Simulation summary

surface reaction SiH2I2_ad → SiH2I_ad + I_ad on Si-terminated WSi2(112) (tetragonal phase) in the presence of 12.9 coadsorbed O per nm², 1.24 nm² surface supercell
functional: rev-vdW-DF2
remark: this method missed its lab check on clean surfaces' barriers; the surface itself rearranges; it may split as it lands; may include a further rebuilding of the surface; only an estimate, as no saddle converged
ETS − EIS, with the adsorbed reactant as initial state: 1.65 eV

reaction ScCp2Cl* → ScCp2* + Cl* on Al/Sc-terminated Al3Sc(111) precovered with 6.9 CH3 per nm², 2.03 nm² surface supercell
functional: optB88-vdW//rev-vdW-DF2
remark: the same calculation in rev-vdW-DF2 missed its lab check on clean surfaces' barriers
ETS − EIS, with the adsorbed reactant as initial state: 1.09 eV
TS energy vs. gas-phase reactant: 0.09 eV

cyclo[CH(SiH3)CHCHCHCH]* ⟶ (Cp)* + SiH3* on Mo5Si3(110) with Si termination
functional: optB88-vdW//rev-vdW-DF2
remark: the same calculation in rev-vdW-DF2 missed its lab check; it probably has a faster way to split
ETS − EIS, with the adsorbed reactant as initial state: 1.17 eV
TS energy vs. gas-phase reactant: -0.47 eV

the reaction BH3* → BH2* + H* on Mo(110) precovered with 2.7 N(CH3)2 per nm², 1.12 nm² cell
functional: optB88-vdW//rev-vdW-DF2
remark: the same calculation in rev-vdW-DF2 missed its lab check on clean surfaces' barriers
ETS − EIS, with the adsorbed reactant as initial state: 0.32 eV
transition-state energy relative to the separately adsorbed products: 0.55 eV
transition-state destabilisation relative to the clean surface, both energies referenced to the gas (positive = less stable): -0.16 eV

dissociation of adsorbed H2O into adsorbed OH and H on the Rh(211) surface precovered with 1.7 MeCp ligands per nm², 1.78 nm² surface supercell
functional: r²SCAN+rVV10//rev-vdW-DF2
remark: the same calculation in rev-vdW-DF2 missed its lab check on clean surfaces' barriers; the layer rearranges into a lower form than its reference; the layer has a lower arrangement that the search missed; counts from the reactant's rearranged layer; the slab's lower magnetic state isn't used
ETS − EIS, with the adsorbed reactant as initial state: 0.64 eV

reaction Ru(PhEt)(chd)* → Ru(cyclo[C(CH2CH2)CHCHCHCHCH])(chd)* + H* on Ru(10-15) precovered with 11.8 H per nm², 1.69 nm² cell, PhEt: ethylbenzene, chd: 1,3-cyclohexadiene
functional: RPBE//rev-vdW-DF2
remark: an adsorbate's ring lies on the surface, and has nearly left its metal
ETS − EIS, with the adsorbed reactant as initial state: 1.09 eV

Si3H8* → SiH3SiH2* + SiH3* on tetragonal MoSi2(112) (Si-terminated) with 1.8 C6H6/nm² preadsorbed, 1.65 nm² surface supercell
functional: RPBE//rev-vdW-DF2
remark: only an estimate, as no saddle converged; the reactant is unbound in this method, so this means little
ETS − EIS, with the adsorbed reactant as initial state: 0.88 eV

AlH3(N(CH3)3)* → AlH3* + N(CH3)3* on Al/Ru-terminated RuAl(110)
functional: r²SCAN+rVV10//rev-vdW-DF2
remark: the same calculation in rev-vdW-DF2 missed its lab check; it probably has a faster way to split; the slab's lower magnetic state isn't used
ETS − EIS, with the adsorbed reactant as initial state: 0.74 eV
TS energy vs. gas-phase reactant: -3.39 eV

reaction Hf(CH3)2Cp2* → Hf(CH2)(CH3)Cp2* + H* on Hf/N-terminated HfN(100)
functional: r²SCAN+rVV10//rev-vdW-DF2
remark: the same calculation in rev-vdW-DF2 missed its lab check; an adsorbed state has a lower form, perhaps behind a barrier; the barrier may be too low, as DFT didn't follow the whole path
ETS − EIS, with the adsorbed reactant as initial state: 1.05 eV

reaction Zr(CH3O)(MeCp)2(CH3)* → Zr(CH3O)(MeCp)(CH3)* + (MeCp)* on Al-terminated D023-ZrAl3(110)
functional: r²SCAN+rVV10//rev-vdW-DF2
remark: the same calculation in rev-vdW-DF2 missed its lab check; the saddle is mainly another motion than the bond's breaking
ETS − EIS, with the adsorbed reactant as initial state: 0.91 eV
TS energy vs. gas-phase reactant: -0.51 eV

the reaction cyclo[C(CO)CHCHCHCH]* → cyclo[CCHCHCHCH]* + CO* on Ir(100)
functional: RPBE//rev-vdW-DF2
ETS − EIS, with the adsorbed reactant as initial state: 0.65 eV
TS energy vs. gas-phase reactant: -1.76 eV

the reaction CC(O)CHC(C)O* → CCCHC(C)O* + O* on Al/Cu-terminated η2-CuAl(001) (axes b < c < a)
functional: RPBE//rev-vdW-DF2
remark: the surface itself rearranges
ETS − EIS, with the adsorbed reactant as initial state: 0.90 eV

reaction CH3CH(CH3)CH3* → CH3CH(CH2)CH3* + H* on Al-terminated γ-TiAl(110) precovered with 4.4 Al(CH3) per nm², 1.37 nm² surface supercell
functional: RPBE//rev-vdW-DF2
remark: the reactant is unbound in this method, so this means little
ETS − EIS, with the adsorbed reactant as initial state: 2.20 eV

the reaction NH* → H* + N* on Al/Cu-terminated θ-CuAl2(101)
functional: r²SCAN+rVV10//rev-vdW-DF2
remark: the same calculation in rev-vdW-DF2 missed its lab check
ETS − EIS, with the adsorbed reactant as initial state: 1.45 eV

reaction Ta((CH3)3CN)(N(CH3)2)3* → Ta(N(CH3)2)3* + (CH3)3CN* on N-terminated ε-TaN(10-11)
functional: optB88-vdW//rev-vdW-DF2
remark: the same calculation in rev-vdW-DF2 missed its lab check; a much lower path may exist
ETS − EIS, with the adsorbed reactant as initial state: 1.15 eV
TS energy vs. gas-phase reactant: -3.16 eV

SiF(CH3)2* → SiFCH3* + CH3* on Pt(111)
functional: r²SCAN+rVV10//rev-vdW-DF2
remark: the same calculation in rev-vdW-DF2 missed its lab check
ETS − EIS, with the adsorbed reactant as initial state: 0.35 eV

decomposition of adsorbed Mo(NH)(PF3)4 to adsorbed Mo(NH)(PF3)3 and PF3 over the Mo/N-terminated (001) surface of β-Mo2N
functional: optB88-vdW//rev-vdW-DF2
remark: the same calculation in rev-vdW-DF2 missed its lab check; a bond is so stretched that an adsorbate may be little more than its pieces; further bonds break past the saddle
ETS − EIS, with the adsorbed reactant as initial state: 0.01 eV

the reaction cyclo[C(CH2CH3)(SiCl)CHCHCHCH]* → (EtCp)* + SiCl* on Co/Si-terminated CoSi2(110)
functional: RPBE//rev-vdW-DF2
ETS − EIS, with the adsorbed reactant as initial state: 0.77 eV

the reaction NbBr5* → NbBr4* + Br* on Si-terminated NbSi2(10-12) precovered with 7.8 Cl per nm², 1.53 nm² cell
functional: r²SCAN+rVV10//rev-vdW-DF2
remark: the same calculation in rev-vdW-DF2 missed its lab check on clean surfaces' barriers; the surface itself rearranges; an adsorbed state may be short-lived; the layer has a lower arrangement that the search missed; the layer rearranges into a higher form than its reference, and a lower one may exist
ETS − EIS, with the adsorbed reactant as initial state: 0.34 eV

decomposition of the OH adsorbate to H and O adatoms on aluminum-terminated NiAl(100)
functional: rev-vdW-DF2
remark: this method missed its lab check
ETS − EIS, with the adsorbed reactant as initial state: 0.76 eV

reaction Pt(PF3)2* → Pt(PF3)* + PF3* on Si-terminated PtSi(011) (axes b < a < c) precovered with 10.1 Si per nm², 1.58 nm² surface supercell
functional: r²SCAN+rVV10//rev-vdW-DF2
remark: the same calculation in rev-vdW-DF2 missed its lab check on clean surfaces' barriers
ETS − EIS, with the adsorbed reactant as initial state: 0.70 eV
transition-state energy relative to the separately adsorbed products: 0.30 eV

reaction Rh(CH2CHCH2)(CO)* → Rh(CH2CHCH2)* + CO* on Si-terminated MnP-type RhSi(011) (b < a < c) with 15.2 Si per nm² preadsorbed, 1.58 nm² surface supercell
functional: r²SCAN+rVV10//rev-vdW-DF2
remark: the same calculation in rev-vdW-DF2 missed its lab check on clean surfaces' barriers; the surface itself rearranges
ETS − EIS, with the adsorbed reactant as initial state: 0.42 eV
transition-state energy relative to the separately adsorbed products: 0.59 eV

surface reaction SiFN(CH3)2(a) → SiN(CH3)2(a) + F(a) on the Si termination of HfSi(210) (unit cell axes b < c < a)
functional: RPBE//rev-vdW-DF2
ETS − EIS, with the adsorbed reactant as initial state: 0.68 eV